r²SCAN+rVV10 gives Sn3Tl5Cl12 [P-62m] a NN Sn–Cl separation of 2.74 Å and a NN Tl–Cl separation of 3.10 Å.

r2SCAN predicts that Li2BaSiS4 [I-42m] has a NN Si–S separation of 2.13 Å, a NN Li–S separation of 2.53 Å and a NN Ba–S separation of 3.18 Å.

r2SCAN gives Al3Be8Tc [P3m1] a distance between nearest beryllium atoms of 2.15 Å, a NN Be–Al separation of 2.45 Å and a NN Tc–Be separation of 2.49 Å.

r2SCAN gives LiPaN2 [I41/amd] a NN Li–N separation of 2.26 Å and a NN Pa–N separation of 2.26 Å.

r2SCAN predicts that InZn2La3 [Cmmm] has a NN La–Zn separation of 3.23 Å and a NN La–In separation of 3.32 Å.

r²SCAN+rVV10 predicts that C6H16Cl2GeN8 [C2/c] has a NN C–H separation of 1.08 Å, a distance between nearest nitrogen atoms of 1.14 Å, a NN C–N separation of 1.49 Å, a NN Ge–N separation of 1.96 Å and a NN Ge–Cl separation of 2.29 Å.

r²SCAN+U predicts that Na3Cu(NO3)(P2O7)·3H2O [P21/m] has a NN H–O separation of 0.97 Å, a NN N–O separation of 1.25 Å, a NN P–O separation of 1.51 Å, a NN Cu–O separation of 1.95 Å and a NN Na–O separation of 2.28 Å.

r2SCAN predicts that Al11Ga9Zn4 [Cmmm] has a NN Zn–Ga separation of 2.54 Å, a distance between nearest aluminum atoms of 2.66 Å, a distance between nearest gallium atoms of 2.70 Å and a NN Ga–Al separation of 2.75 Å.

r2SCAN predicts that Ir8Cr [I4/mmm] has a distance between nearest iridium atoms of 2.65 Å and a NN Cr–Ir separation of 2.68 Å.

r2SCAN gives Mn6SrGe6 [Cmmm] a distance between nearest germanium atoms of 2.46 Å, a NN Mn–Ge separation of 2.56 Å and a NN Sr–Ge separation of 2.89 Å.

r2SCAN gives K5LaO4 [Immm] a NN La–O separation of 2.51 Å and a NN K–O separation of 2.57 Å.

r2SCAN predicts that CuNi3Y4 [Pmm2] has a NN Ni–Cu separation of 2.55 Å, a distance between nearest nickel atoms of 2.57 Å, a NN Y–Ni separation of 2.80 Å and a NN Y–Cu separation of 2.87 Å.

r2SCAN predicts that Pt5RhNi6 [Immm] has a NN Ni–Pt separation of 2.59 Å and a NN Ni–Rh separation of 2.60 Å.

r2SCAN gives Zn8Au5Ag [I-4] a NN Ag–Zn separation of 2.61 Å and a NN Au–Zn separation of 2.62 Å.

r2SCAN predicts that Pd6Ca2BSb [R-3m] has a NN Pd–B separation of 2.06 Å, a NN Pd–Sb separation of 2.64 Å and a NN Ca–Pd separation of 3.04 Å.

r2SCAN gives Pd6BP [R-3] a NN Pd–B separation of 2.09 Å and a NN Pd–P separation of 2.28 Å.

r2SCAN gives In4LaCa5 [P4/mmm] a NN Ca–In separation of 3.29 Å and a distance between nearest lanthanum atoms of 3.77 Å.

r²SCAN+rVV10 predicts that C12H18BrNO3 [P21] has a NN C–H separation of 1.08 Å, a NN C–O separation of 1.20 Å, a distance between nearest carbon atoms of 1.34 Å, a NN C–N separation of 1.38 Å and a NN C–Br separation of 2.03 Å.

r²SCAN+rVV10 predicts that CdNa3K3Cl8 [R-3m] has a NN Cd–Cl separation of 2.66 Å, a NN Na–Cl separation of 2.81 Å and a NN K–Cl separation of 3.07 Å.

r2SCAN predicts that Rh4Hf3 [R-3] has a NN Hf–Rh separation of 2.66 Å and a distance between nearest rhodium atoms of 2.77 Å.

r2SCAN predicts that PdNb5Ta2 [I4/mmm] has a distance between nearest niobium atoms of 2.83 Å, a NN Nb–Pd separation of 2.83 Å and a NN Ta–Nb separation of 2.83 Å.

r2SCAN predicts that Tl2BF8 [C222] has a NN B–F separation of 1.40 Å and a NN Tl–F separation of 2.17 Å.

r2SCAN predicts that PuPtPb2O6 [C2/m] has a NN Pu–O separation of 1.87 Å, a NN Pt–O separation of 2.01 Å and a NN Pb–O separation of 2.53 Å.

r2SCAN gives Ga2Zn15Ca2 [R-3m] a distance between nearest gallium atoms of 2.55 Å, a distance between nearest zinc atoms of 2.55 Å and a NN Ca–Ga separation of 3.09 Å.

r2SCAN predicts that CaPdP [I41md] has a NN Pd–P separation of 2.36 Å and a NN Ca–P separation of 3.10 Å.

r2SCAN gives Pd2HfGa [P63/mmc] a NN Pd–Ga separation of 2.58 Å and a NN Pd–Hf separation of 2.83 Å.

r²SCAN+rVV10 predicts that BiAg6Cl12 [R-3] has a NN Ag–Cl separation of 2.53 Å and a NN Bi–Cl separation of 2.68 Å.

r2SCAN predicts that DyNi9In2 [P4/mbm] has a distance between nearest nickel atoms of 2.36 Å, a NN Ni–In separation of 2.59 Å and a NN Dy–Ni separation of 2.99 Å.

r2SCAN gives PdNi9Fe2 [P4/mmm] a NN Fe–Ni separation of 2.45 Å, a distance between nearest nickel atoms of 2.47 Å and a NN Ni–Pd separation of 2.51 Å.

r2SCAN predicts that Al4IrNiSr2 [Amm2] has a NN Ni–Al separation of 2.46 Å, a NN Ir–Al separation of 2.54 Å, a NN Sr–Ni separation of 3.03 Å and a NN Sr–Ir separation of 3.06 Å.

r2SCAN gives Sn5Ni5Zr4Sc [R3m] a NN Ni–Sn separation of 2.63 Å, a NN Zr–Ni separation of 2.63 Å and a NN Sc–Ni separation of 2.66 Å.

r²SCAN+rVV10 predicts that Cs4Sn2Te7 [C2/c] has a NN Sn–Te separation of 2.70 Å, a distance between nearest tellurium atoms of 2.74 Å and a NN Cs–Te separation of 3.80 Å.